Computed values

Si-Ge bond breaking by H2O in the water-solvated SiH(GeH₃)(SiH₃)-GeH₃ cluster model of SiGe, 3 further explicit waters, in pure water, associative path by ωB97M-V/SMD//B3LYP-D4 (remark: this method missed its lab check; the change with temperature is unreliable; rough, as its top isn't a saddle; ωB97M-V's barriers for Ge and SiGe are far above those from measured etch rates) => Gibbs energy barrier at 80 °C (largest rise from the reactants or any minimum reached first) 129.9 kJ/mol, log10 of the Eyring rate per bond in s⁻¹ (80 °C, in pure water) -6.3, Gibbs energy barrier at 160 °C (largest rise from the reactants or any minimum reached first) 142.5 kJ/mol, log10 of the Eyring rate per bond in s⁻¹ (160 °C, in pure water) -4.2
OH⁻ attack on the H-rich nitride or polysilazane model cluster SiH₃-NHSiH₃ in water with rupture of the Si–N bond, 3 further explicit waters, etchant at 1 mol/L, associative path by ωB97M-V/SMD//B3LYP-D4 (remark: this method missed its lab check; the change with temperature is unreliable; ωB97M-V's Si-N barriers are far below those from measured etch rates) => Gibbs energy barrier at 80 °C (largest rise from the reactants or any minimum reached first) 52.9 kJ/mol, log10 of the Eyring rate per bond in s⁻¹ (80 °C, 1 mol/L of etchant) 5.0